| compound | symmetry | functional | mean atomic volume [Å3/atom] |
|---|---|---|---|
| Sr$_{2}$CaIn$_{2}$As$_{4}$ | C2/m, no. 12 | MACE-MPA-0 (machine-learned potential) | 28 |
| Y$_{2}$Pd$_{2}$Au | P4/mbm, no. 127 | PET-OMAD-S (machine-learned potential) | 20 |
| HfTiCrIr | I4/mmm | MACE-MPA-0 (machine-learned potential) | 16 |
| ordered ZnSe$_{0.5}$Te$_{0.5}$ | Cm, no. 8 | PBEsol | 25 |